BaZn (Pm-3m): calculated and measured properties

### Lattice constant a
| source | value | notes |
|---|---|---|
| DFT-PBEsol | 3.989 Å | calculated |
| DFT (r2SCAN) | 4.08 Å | calculated |
| DFT-PBE | 4.105 Å | calculated |
| expt. | 4.09 Å | CsCl type |